{"formula": "4H-SiC", "sg": "P63mc", "case": "interstitial C next to interstitial C, net spin 0 μB at charge +2 and 1 μB at charge +1", "xc": "HISS", "remark": "such values missed their lab check", "emission FWHM at 0 K for electron capture in charge state +2 [eV]": 0.66}
{"formula": "gaseous AlHBr", "case": "name: bromohydridoaluminium", "xc": "G0W0@ωB97X-D3(BJ)//ωB97X-D3(BJ)", "remark": "not checked against measurements", "ionisation energy of occupied level 1, counted from the highest, degenerate levels grouped [eV]": 8.5, "ionisation energy of occupied level 2, counted from the highest, degenerate levels grouped [eV]": 11.1, "ionisation energy of occupied level 3, counted from the highest, degenerate levels grouped [eV]": 11.2, "ionisation energy of occupied level 4, counted from the highest, degenerate levels grouped [eV]": 11.8, "ionisation energy of occupied level 5, counted from the highest, degenerate levels grouped [eV]": 12.3, "ionisation energy of occupied level 6, counted from the highest, degenerate levels grouped [eV]": 14.0}
{"formula": "uncovered (110) face of tantalum", "case": "surface Ta atom (bonded to 10 Ta, and to 2 C and Mg of the adsorbate; 0.3 Å above the adsorbate-free surface's top heavy atom; one of 3 alike) beside reacted MgCp2 (split into C10H8Mg (on Ta) and 2 × H (on Ta)), adsorption density 0.81 nm⁻²", "xc": "RPBE ΔSCF on r2SCAN+rVV10 geometries", "remark": "its lab check passed, but had no case like this; other products may be lower", "Ta 4f7/2 core-level binding energy relative to E_F (calibrated against one experimental peak) [eV]": 22.17, "binding energy offset of the tantalum 4f7/2 photoemission peak from the substrate's own peak [eV]": 0.61}
{"formula": "bare anatase TiO2(101)", "case": "O atom (bonded to C, and to Ti of the surface) of intact adsorbed acetic acid, coverage 0.86 per nm²", "xc": "r2SCAN ΔSCF on r2SCAN+rVV10 geometries", "binding energy E_b of the oxygen 1s level with respect to the vacuum level of the surface without adsorbates (calibrated to one measured line) [eV]": 537.93, "binding energy offset of the oxygen 1s photoemission peak from the substrate's own peak [eV]": 2.34, "initial-state term of ΔE_B(O 1s) relative to the substrate line [eV]": 0.58, "relaxation contribution to the O 1s chemical shift with respect to the substrate peak [eV]": 1.76}
{"formula": "fluorinated (110) face of rutile-phase SnO₂ carrying 9.3 fluorine atoms per square nanometer", "case": "reaction Sn* + 4 F* + 2 Hacnac(g) → Sn vacancy + SnF2(acnac)2(g) + 2 HF(g) (acnac = 4-iminopent-2-en-2-olate) at a top Sn atom (originally bonded to 5 O and 1 F), A = 1.29 nm² per surface cell", "xc": "ωB97M-V//r2SCAN+rVV10", "remark": "r2SCAN+rVV10 missed its lab check on which materials etch; sensitive to the slab's thickness", "overall reaction energy per removed atom [eV]": 4.87}
{"formula": "OH-terminated a-SiO₂, reconstructed, then dosed with HF at 0.7 nm⁻²", "case": "recoil ejection of SiF(OH) from the surface, SiF(OH) recoiling as a unit along the outward normal, bound to the surface by 2 Si–O bonds, its Si initially 2.58 Å below the uppermost atom, 1.45 nm² supercell at 0 K", "xc": "r2SCAN molecular dynamics", "remark": "not checked against measurements; may be off, as the trajectory didn't conserve energy well; a learned potential made the glass; the threshold for a recoil of one of its atoms alone could be quite different", "threshold recoil energy for ejection of Si as SiFO(OH) [eV]": 15.1}
{"formula": "reaction Ru(dmbd)* → Ru* + dmbd* on Al/Ru-terminated RuAl(110)", "case": "dmbd: 2,3-dimethylbutadiene", "xc": "optB88-vdW//rev-vdW-DF2", "remark": "the same calculation in rev-vdW-DF2 missed its lab check; a much lower path may exist; DFT didn't follow the whole path", "activation energy from the adsorbed reactant [eV]": 1.23}
{"formula": "initially bare NiSi(010) surface (Pnma, shortest axis b) at an adsorbed F coverage of 21.3 nm⁻²", "case": "A = 1.13 nm² per surface cell", "xc": "r2SCAN+rVV10", "remark": "a rebuilt layer, which a real surface needn't reach; the starting surface has a lower form", "average Bader charge, before surface modification, on surface Si atoms that receive 3 added F [e]": 0.29, "mean net atomic charge (Bader) after modification, surface Si with 3 added F neighbours [e]": 2.57, "mean bond length before surface modification of the Si–Ni and Si–Si backbonds that stay unbroken (surface Si that binds 3 of the added F atoms) [angstrom]": 2.407, "mean bond distance ⟨r⟩ after surface treatment for the surviving backbonds to Ni and Si of a surface Si atom with 3 newly attached F [angstrom]": 2.555}
{"formula": "amorphous In-Ga-Zn oxide (In:Ga:Zn = 1:4:1)", "case": "O atom (bonded to 1 In, 1 Ga and 1 Zn; 3.01 Å from the defect) at interstitial H (charge -1; as H on metal; nearest metals Zn at 1.7 Å, In at 1.8 Å, Ga at 2.8 Å, Ga at 2.9 Å and Ga at 3.4 Å)", "xc": "DFT (r2SCAN)", "remark": "such values missed their lab check; a learned potential made the glass; usually not the lowest form at this charge", "NQCC C_Q for ¹⁷O [MHz]": 4.75, "quadrupolar asymmetry": 0.63}
{"formula": "rock salt AlN with Mg on 25% of the cation sites and Hf on 25% of the cation sites", "case": "stress-free, one quasi-random Al24Mg12Hf12N48 cell", "xc": "DFT (PBEsol)", "remark": "the same calculation in r2SCAN+rVV10 missed its lab check", "energy difference from the wurtzite phase, E − E_wurtzite [meV per formula unit]": -92.1}
{"formula": "amorphous ternary oxide containing gallium and zinc in a mole ratio of 1 to 5", "case": "O atom (of a hydroxyl; neighbours Zn at 2.01 Å (which has 4 O), Zn at 2.05 Å (4 O), Zn at 2.16 Å (4 O); H at 1.002 Å; 1.0 Å from the defect) at interstitial H (charge +1; as a hydroxyl; nearest metals Zn at 2.3 Å, Zn at 2.3 Å, Zn at 2.4 Å, Zn at 2.6 Å and Zn at 2.9 Å), broadened by 1 eV, energy scale aligned to the experimental peak of ZnO", "xc": "LAK with a full core hole on r2SCAN geometries", "remark": "not checked against measurements; a learned potential made the glass", "O K-edge XAS peak cross-section (1st of 3 peaks) [Mb]": 1.05, "O K-edge XANES peak height (absolute cross section, 2nd of 3 peaks) [Mb]": 1.48, "O K-edge absorption cross section at the 3rd of 3 peaks [Mb]": 0.35}
{"formula": "β-Si₃N₄", "case": "Si-on-N antisite paired with a H interstitial, on N bonded to 3 Si at 1.74 Å on average, magnetization 0 μB per cell at charge +2 and 1 μB per cell at charge +1, not the lowest-energy form at charge +2", "xc": "HISS", "remark": "one charge is never the lowest (negative U); the pair isn't bound at some charges; such barriers missed their lab check, and real ones can be far lower", "E_b (Marcus), electron capture, q = +2 [eV]": 1.31, "classical hole capture barrier at charge +1 from the configuration coordinate diagram [eV]": 0.04, "nonradiative hole capture barrier in the Marcus approximation, charge state +1 before capture [eV]": 0.01}
{"formula": "HfAl₂O₅ in the amorphous state", "case": "one Ar atom, most stable location in one simulation box, center-to-nearest-atom distance in undisturbed glass: 0.64 Å, shortest contact: Ar···Al 2.63 Å", "xc": "r2SCAN on r2SCAN+rVV10 geometries", "remark": "not checked against measurements; a learned potential made the glass; bonds of the glass change", "energy of solution from the gas phase (negative if energetically favourable) [eV]": 1.47}
{"formula": "reaction Ir(MeCp)(cod)* → Ir(MeCp)* + cod* on Ir(111) precovered with 7.4 O per nm²", "case": "1.61 nm² cell, cod: 1,5-cyclooctadiene", "xc": "harmonic transition-state theory on r2SCAN+rVV10//rev-vdW-DF2", "remark": "the same calculation in rev-vdW-DF2 missed its lab check on clean surfaces' barriers; DFT didn't follow the whole path; may be too fast, as any rise to the separated fragments isn't counted", "log10 γ (reaction probability per gas-phase collision with the surface, no blocking by the layer, 300 °C)": -7.2}
{"formula": "diffusion of the pair of substitutional Mo and a vacancy on Ni sites along the Σ3 (112)[1-10] symmetric tilt grain boundary in CsCl-type NiAl", "xc": "DFT (PBEsol)", "remark": "not checked against measurements", "energy of the defect at the boundary minus that of the same defect in bulk NiAl [eV]": -0.37}
{"formula": "single Pt atom on free-standing 1L 1H-MoS₂ with one S vacancy in the upper face at ε = +4% (biaxial tension)", "case": "at the saddle point for penetration through the sheet", "xc": "r2SCAN+rVV10", "out-of-plane position relative to the sheet centre plane [angstrom]": -1.98, "net Bader charge of Pt [e]": -0.11, "Hirshfeld magnetic moment of Pt [μ_B]": 0.00, "total magnetic moment [μ_B]": 0.0, "nearest-neighbour Pt–S distance [angstrom]": 2.15, "nearest-neighbour Pt–Mo distance [angstrom]": 2.47}
{"formula": "amorphous ternary oxide containing indium and gallium in a mole ratio of 1 to 5", "case": "In atom (bonded to 5 O; 2.50 Å from the defect) at an O vacancy (charge +2; the missing O was bonded to 2 In and 2 Ga; nearest metals Ga at 1.7 Å, Ga at 2.2 Å, In at 2.5 Å, In at 2.9 Å and Ga at 3.1 Å)", "xc": "DFT (r2SCAN)", "remark": "not checked against measurements; a learned potential made the glass; includes a lasting rearrangement of the glass; without the cell's charged background, about 0.2 eV higher per unit of positive charge; with the core hole its sign may differ", "initial-state contribution to the In 1s binding energy shift from the average over In atoms in the defect-free film [eV]": 0.05, "In 1s binding energy shift without final-state effects, relative to the same atom in the absence of the defect [eV]": 0.14}
{"formula": "amorphous In-Ga-Zn oxide (In:Ga:Zn = 1:1:2)", "case": "O atom (bonded to 2 In and 2 Zn; 2.64 Å from the defect) at an O vacancy holding one H (charge +1; as H on metal; the missing O was bonded to 1 In, 1 Ga and 2 Zn; nearest metals Ga at 1.8 Å, Zn at 2.2 Å, In at 2.5 Å, Zn at 2.9 Å and Ga at 3.2 Å)", "xc": "DFT (r2SCAN)", "remark": "such values missed their lab check; a learned potential made the glass", "NQCC C_Q for ¹⁷O [MHz]": -2.58, "quadrupolar asymmetry": 0.80}
{"formula": "MgO", "sg": "Fm-3m", "case": "Cu on Mg's site, net spin 2 μB at charge +1 and 1 μB at charge 0", "xc": "hybrid DFT (HSE06)", "remark": "such energies were too low in their lab check", "E_em for electron capture at q = +1 (vertical, if radiative) [eV]": 3.91, "vertical photoionization energy for electron emission from charge state 0 [eV]": 6.27, "vertical emission energy for recombination of a valence band hole with the defect in charge state 0 [eV]": 0.27, "Franck-Condon photoionization energy for hole release from charge +1 [eV]": 2.63}
{"formula": "Sc-P co-doped m-Hf₀.₅Zr₀.₅O₂ (P21/c), 6.25 cat% Sc and 6.25 cat% P", "case": "relaxed lattice parameters and positions (zero stress), one Hf₁₄Zr₁₄Sc₂P₂O₆₄ SQS, no configurational averaging", "xc": "r2SCAN+rVV10", "theoretical density [g/cm3]": 7.364, "effective polar optical phonon frequency [cm^-1]": 341}
{"formula": "Ga₂O₃ in the amorphous state", "case": "Ga atom (bonded to 5 O; 3.86 Å from the defect) at interstitial H (charge -1; as H on metal; nearest metals Ga at 1.6 Å, Ga at 2.0 Å, Ga at 2.7 Å, Ga at 2.9 Å and Ga at 2.9 Å)", "xc": "LAK on r2SCAN geometries", "remark": "such values missed their lab check; a learned potential made the glass; usually not the lowest form at this charge", "⁷¹Ga quadrupole coupling constant (C_Q) [MHz]": -17.1}
{"formula": "reaction Ru(cyclo[CH2CHCHCHCHCH])(PhEt)* → Ru(PhEt)* + cyclo[CH2CHCHCHCHCH]* on Ru(10-15)", "case": "PhEt: ethylbenzene", "xc": "harmonic transition-state theory on r2SCAN+rVV10//rev-vdW-DF2", "remark": "the same calculation in rev-vdW-DF2 missed its lab check on barriers; an adsorbate's ring lies on the surface, and has nearly left its metal", "log₁₀ of the forward rate constant k_f (s⁻¹) at 200 °C": 9.0, "log₁₀ of the forward rate constant k_f (s⁻¹) at 300 °C": 9.6, "log₁₀ of the forward rate constant k_f (s⁻¹) at 400 °C": 10.1, "base-10 logarithm of the per-site reverse rate constant in s⁻¹ at 300 °C and unit coverages": 1.6}
{"formula": "glassy SiO_x at x = 1.5 (Si₄₄O₆₆ structural model)", "case": "one NH3 molecule, at one cell's bottleneck, in a ring of 10 Si and 4 O atoms, centred 1.7 Å from the nearest atom of the undisturbed glass, closest contact H to O 1.98 Å, at the transition state", "xc": "r2SCAN+rVV10", "remark": "the glass is a bond-switching model; for the intact gas, which may also react with the glass; a lower path may be missing", "overall charge on the molecule by Bader partitioning [e]": 0.02, "largest bond distance within the molecule [angstrom]": 1.027, "displacement of the most displaced atom of the amorphous host [angstrom]": 0.84, "ΔE_strain of the amorphous host [eV]": 1.52}
{"formula": "5-fold site on the GaF₃(011̄2) surface", "case": "ligand transfer F* + Ga(CH3)3 → CH3* + GaF(CH3)2, which hands CH3 to a top Ga atom (originally bonded to 5 F), A = 2.01 nm² per surface cell", "xc": "rev-vdW-DF2//r2SCAN+rVV10", "remark": "not checked against measurements", "ΔE (separated reactants → separated products) [eV]": 0.04, "final-state energy before desorption, relative to the separated reactants [eV]": -1.85, "E_des(product) [eV]": 1.89}
{"formula": "wurtzite AlN", "sg": "P6₃mc", "case": "Hf substituting for Al paired with an Al vacancy defect, charge -1, spin 1/2, about C1 symmetry, nucleus: Al with 4 N at 1.87 to 1.89 Å, 1.89 Å from the atom with the most spin", "xc": "DD-PBE0 on HSE06 geometries", "remark": "the isotropic part lacks core polarization", "isotropic hyperfine parameter a for ²⁷Al [MHz]": -25.6, "²⁷Al anisotropic hyperfine constant b (A∥ = a + 2b) [MHz]": 1.25}
{"formula": "cubic BAs", "sg": "F4̄3m", "case": "Mn interstitial", "xc": "DFT (r2SCAN)", "remark": "a lower state may be missing", "number of singly occupied orbitals in the +2 charge state": 5, "number of singly occupied orbitals in the +1 charge state": 4, "number of singly occupied orbitals in the 0 charge state": 3, "number of singly occupied orbitals in the -1 charge state": 2, "on-site magnetic moment of Mn in the +2 charge state, integrated over the PAW sphere [μ_B]": 3.61, "on-site magnetic moment of Mn in the +1 charge state, integrated over the PAW sphere [μ_B]": 3.07}
{"formula": "cubic Y₂O₃", "sg": "Ia3̄", "case": "H interstitial paired with a H interstitial, charge -1, spin 1/2, about C3 symmetry, nucleus: Y with 6 O at 2.29 Å and 1 H at 2.49 Å, 2.49 Å from the atom with the most spin", "xc": "hybrid DFT (HSE06)", "remark": "this charge is never the stable one; the isotropic part lacks core polarization", "⁸⁹Y principal hyperfine coupling constant (smallest in magnitude) [MHz]": 5.74, "intermediate-magnitude principal component of A(⁸⁹Y) [MHz]": 7.21, "⁸⁹Y hyperfine A-tensor eigenvalue of largest magnitude [MHz]": 7.21}
{"formula": "Cl at the Se position paired with a vacancy of Se across the layer in a free-standing 2H-MoSe₂ monolayer", "xc": "hybrid DFT (HSE06)", "favoured charge state q for E_F in the middle of the gap [e]": 0.00, "highest accessible stable charge state q [e]": 1, "lower end of the range of stable charges [e]": -1}
{"formula": "cubic CaF₂", "case": "P substituting for Ca", "xc": "DFT (r2SCAN)", "remark": "this charge state isn't settled", "P dopant offset from the lattice site at q = +1 [angstrom]": 0.02, "P dopant offset from the lattice site at q = 0 [angstrom]": 0.19}
{"formula": "2H-MoS₂", "sg": "P6₃/mmc", "case": "Ta substituting for Mo paired with a S vacancy defect, 2H polytype, at the measured lattice, charge -1, atom: S with 2 Mo at 2.38 Å and 1 Ta at 2.41 Å, 2.4 Å from the defect", "xc": "PBEsol ΔSCF on r2SCAN geometries", "remark": "such values missed their lab check, which had only other elements", "S 2p core-level shift relative to the perfect crystal [eV]": -0.67}
{"formula": "rock-salt MgO with 2 Ti for Mg and 4 Li for Mg in 16 formula units", "case": "lowest arrangement found, stress-free, space group C2/m, pseudocubic axes a ≤ b ≤ c", "xc": "PBEsol on r2SCAN+rVV10 geometries", "remark": "not checked against measurements", "average titanium Born charge along a [e]": 4.37, "average Born effective charge of Ti along the b axis [e]": 4.37, "Born effective charge along c averaged over all Ti ions [e]": 4.50, "average magnesium Born charge along a [e]": 2.04, "average Born effective charge of Mg along the b axis [e]": 2.04, "Born effective charge along c averaged over all Mg ions [e]": 1.97}
{"formula": "CoAl(110)/FE-HfO₂(001) (Pca2_1)/CoAl(110) junction at zero bias (short circuit)", "case": "film: 8 cation layers, single domain, electrodes: CsCl-type CoAl strained to film, interfaces: abrupt, polarization reference: cubic fluorite", "xc": "RPBE on r2SCAN+rVV10 geometries", "remark": "not checked against measurements; the electrode is strained by up to 7.3%", "internal electric field along the film normal (positive along the polarization) [MV/cm]": 6.9}